r²SCAN gives ScFeRh2Al2 [P4/mmm] a ρ of 7.06 g cm⁻³, an energy above the lowest-energy combination of other phases of 115 meV per atom, an E_coh per atom of 5.24 eV per atom and a Fermi-level density of states of 0.32 per eV per atom.

r²SCAN predicts that Mg2RhAs [P63/mmc] has an enthalpy of formation of -0.5 eV per atom.

r²SCAN predicts that PtHfIrO6 [P21/c] has a ρ of 11.08 g cm⁻³, an E_coh per atom of 5.77 eV per atom and a Fermi-level density of states of 0.143 per eV per atom.

r²SCAN gives Zr8CoPd8CuPb8 [P-42m] a ρ of 10.25 g cm⁻³, an E_coh per atom of 4.73 eV per atom and a Fermi-level density of states of 0.20 per eV per atom.

r2SCAN+rVV10 predicts that Y4CoPd3Sb4 [P-43m] has a ρ of 7.37 g cm⁻³, an energy above the lowest-energy combination of other phases of 77 meV per atom, an E_coh per atom of 4.99 eV per atom and a Fermi-level density of states of 0.28 per eV per atom.

r2SCAN+rVV10 predicts that SrLaPt [Pmmn] has a ρ of 6.38 g cm⁻³, an energy above the lowest-energy combination of other phases of 36 meV per atom, an E_coh per atom of 4.89 eV per atom and a Fermi-level density of states of 0.75 per eV per atom.

r²SCAN predicts that spinel magnesium scandium sulfide has a shear modulus of 29 GPa and a modulus of elasticity of 78 GPa.

r²SCAN predicts that TiReO4 [I41md] has a magnetic moment of 0.0 μB per atom.

HSE predicts that silicon disulfide [P42/nmc] has a calculated min. direct gap of 2.92 eV.

HSE gives HfTi2O5 [P21/c] a calculated band-gap energy of 1.3 eV.

r2SCAN+rVV10 predicts that C21N [P-1] has an enthalpy of formation of 0.0 eV per atom.

HSE predicts that Be2SnF8 [Pbam] has a calculated min. direct gap of 7.65 eV.

r2SCAN+U predicts that Cu4FeGa3Rh2O11 [P3m1] has a volume of 11 A^3/atom.

r²SCAN gives Fe7Ni2Al [P4/mmm] a calculated band-gap energy of 0.0 eV.

r²SCAN predicts that Cu3VO6 [P-1] has a volume of 11 A^3/atom.

HSE06+D3 predicts that boron nitride [P63mc] has a magnetic moment of 0.0 μB per atom.

B3LYP gives MgTa2N4 [Fd-3m] a volume of 12 A^3/atom.

r2SCAN+rVV10 gives Au2VSb [C2/m] a magnetic moment of 0.0 μB per atom.

r²SCAN gives CaAgCuCl4 [P4/mmm] a calculated band-gap energy of 0.3 eV.

r²SCAN predicts that a ScMgCu4(110) slab [F-43m] has a surface energy σ of 1.6 J/m^2.

r2SCAN+U predicts that ferric titanate [Cc] has a largest atomic magnetic moment of 3.88 μB, a saturation magnetisation μ_0M_s of 0.00 T and a magnetic energy difference ΔE = E_other − EFM (lowest-energy other order) of -195 meV per magnetic atom.

HSE gives MgGa2SiAs4 [P-42m] a calculated min. direct gap of 1.12 eV.

r2SCAN+rVV10 gives Cr2GeTe3 [P-3] a ρ of 6.21 g cm⁻³, an energy above the lowest-energy combination of other phases of 35 meV per atom, an E_coh per atom of 3.52 eV per atom and a Fermi-level density of states of 0.23 per eV per atom.

HSE predicts that Lu2ScCr6N9 [R-3] has a volume of 10 A^3/atom.

r²SCAN predicts that a Mn4Co(0001) slab [R-3m] has a surface energy σ of 1.9 J/m^2.

r²SCAN gives Mg3Ta2N4 [P2/m] a magnetic moment of 0.0 μB per atom.

r²SCAN gives CaCdVO3Te [P4/nmm] a volume of 16 A^3/atom.

r²SCAN gives Ti2MoMn [Fm-3m] a ρ of 6.61 g cm⁻³, an energy above the lowest-energy combination of other phases of 4 meV per atom, an E_coh per atom of 4.67 eV per atom and a Fermi-level density of states of 0.88 per eV per atom.

r2SCAN+U gives ordered W0.5Mo0.5O2 [Cmmm] a stabilisation energy of spiral magnetic order with respect to the lowest-energy collinear order of 0.0 meV per magnetic atom, a turn angle per unit length of the magnetic spiral of 0 ° per nm, a deviation from collinearity of the nearest mutually rotated spins in the spin spiral of 0.00 deg and a share of the cost of twisting the spins removed by exchange frustration of 75 %.

r²SCAN predicts that Mg2SnF6 [P-31m] has an enthalpy of formation of -3.3 eV per atom.

derived from the RPA on formation and cohesion (on r2SCAN's orbitals) predicts that NaCaVO4 [Cmcm] has a ΔEf per O atom (RPA) of -4.82 eV.

r2SCAN+rVV10 predicts that Au4Bi2S [Pm] has a ρ of 12.96 g cm⁻³, an energy above the lowest-energy combination of other phases of 45 meV per atom, an E_coh per atom of 3.41 eV per atom and a Fermi-level density of states of 0.23 per eV per atom.